Computed values

compound  space group  case  method  result
Y2PtNi3Si4  P-4m2, tetragonal  neutral Pt on the Si site (site 1 of 3), 30-atom cell  HISS  mean density of states in a window of roughly ±0.4 eV centred on EF 0.396 states/eV per atom
Ta3Nb3Co4Cu2  I4/mmm, tetragonal  -  r²SCAN  mean density of states in a window of roughly ±0.4 eV centred on EF 0.966 states/eV per atom; ΔE_mix vs. P4/mmm Ta3Co2Cu and P4/mmm Nb3Co2Cu 1.344 meV per atom